Compound, Symmetry, Case, Method, Remark, Result
wurtzite indium(III) phosphide, "P63mc, hexagonal", "In antisite on the P site, in the growth that favours it most", r²SCAN+rVV10 with HSE06 band edges, -, energy of formation for net charge +4 with the electron chemical potential at the VBM 2.03 eV; energy of formation for net charge +3 with the electron chemical potential at the VBM 1.71 eV; energy of formation for net charge +2 with the electron chemical potential at the VBM 1.56 eV; energy of formation for net charge +1 with the electron chemical potential at the VBM 1.70 eV; energy of formation for net charge 0 with the electron chemical potential at the VBM 2.25 eV; energy of formation for net charge -1 with the electron chemical potential at the VBM 3.13 eV
triclinic GeAsP, "P1, triclinic", -, r²SCAN+rVV10, -, energy of exfoliation 26.3 meV/Å^2; exfoliation energy 111 meV per atom; ΔV_vac across the monolayer 0.44 eV; overall nucleus-to-nucleus thickness of the 2D sheet 3.21 Å
monoclinic Fe7Sn8, "P2/m, monoclinic", "(10-1) face, terminated by a half-occupied layer of Fe over Sn", r2SCAN, -, work function Φ 4.43 eV
tetragonal BaTe3 (barium tritelluride), "P-421m, tetragonal", "N on the Te site, site 4e at 0.2 0.7 0.5", r²SCAN+rVV10 with HSE06 band edges, -, unpaired electron number in the q = +1 state 0.00; unpaired electron number in the q = 0 state 1; unpaired electron number in the q = -1 state 0.00
rhombohedral CuSbS3, "R-3, rhombohedral", Tb on the Cu site, r²SCAN+rVV10 with HSE06 band edges, further charges may be stable; 4f levels left out, (2+/+) CTL above the VBM 0.83 eV; (2+/+) CTL below the CBM 0.04 eV; (+/0) CTL above the VBM 0.86 eV; (+/0) CTL below the CBM 0.01 eV
hexagonal TiNiGa, "P-62m, hexagonal", "(10-10) face, terminated by TiNiGa over Ga", r2SCAN, -, work function Φ 4.41 eV
cristobalite-type boron arsenate, -, "(112) face, terminated by O over BAs, from the bulk band edges", HSE06, -, conduction band minimum below the vacuum level 4.94 eV
orthorhombic Sr3MgGe2, "Ibam, orthorhombic", "(010) face, terminated by Sr over Ge, from the bulk band edges", HSE06, -, valence band maximum below the vacuum level 2.62 eV
orthorhombic La3Cu, "Cmcm, orthorhombic", "(010) face, terminated by La over 2 La", r2SCAN, -, displacement of surface lanthanum atoms away from the middle of the slab -0.40 Å
triclinic In3AsSe6, "P-1, triclinic", Ge on the As site, r²SCAN+rVV10 with HSE06 band edges, further charges may be stable, (+/-) CTL above the VBM 0.63 eV; (+/-) CTL below the CBM 0.78 eV
c-indium(III) oxide, -, Ti on the In site adjacent to Mg on the In site, HSE06, -, (+/0) CTL above the VBM 0.45 eV; (+/0) CTL below the CBM 2.16 eV
orthorhombic Si2ON2 (disilicon dinitride oxide), "Cmc21, orthorhombic", C on the O site, r²SCAN with HSE06 band edges, -, "zero-phonon line (ZPL) for hole capture at q = -1 3.47 eV; structural relaxation energy after a defect of charge -1 captures a hole 0.98 eV; average vibrational quantum for hole capture by a center of charge -1 80 meV; Huang–Rhys factor S (lower bound, hole capture, q = -1) 12.3; classical activation barrier to radiationless hole capture at a centre of charge -1 1.57 eV; E_em (radiative h⁺ capture, initial charge -1) 2.48 eV"
B2AsP, P-4m2, As vacancy, r²SCAN with HSE06 band edges, further charges may be stable, "zero-phonon energy for electron capture at a centre of charge +1 0.99 eV; lattice relaxation energy for electron capture by the +1 charge state 0.07 eV; emission peak energy for radiative electron capture in charge state +1 0.93 eV; spectral width of the emission at T = 300 K (e⁻ capture, initial q = +1) 0.14 eV"
tetragonal Ba2ZnN2, "I4/mmm, tetragonal", K on the Ba site, HSE06, -, (+/-) CTL above the VBM 0.12 eV; (+/-) CTL below the CBM 1.15 eV
orthorhombic CaNb2O4, "Pbcm, orthorhombic", "O-site vacancy, site 4d at 0.49 0.64 0.25", DD-RSH-CAM, -, (0/-) CTL above the VBM 1.48 eV; (0/-) CTL below the CBM 0.77 eV; (-/2-) CTL above the VBM 2.14 eV; (-/2-) CTL below the CBM 0.11 eV
cubic ordered AlSb0.75As0.25, "P-43m, cubic", As antisite on the Al site, r²SCAN+rVV10 with HSE06 band edges, -, zero-phonon energy for electron capture at a centre of charge +1 0.80 eV; lattice relaxation energy for electron capture by the +1 charge state 0.13 eV; average phonon energy for electron capture in charge state +1 26 meV; lower bound to the Huang-Rhys S factor for electron capture at a centre in charge state +1 5.0; classical energy barrier to non-radiative electron capture by the defect in charge state +1 0.88 eV; emission peak energy for radiative electron capture in charge state +1 0.67 eV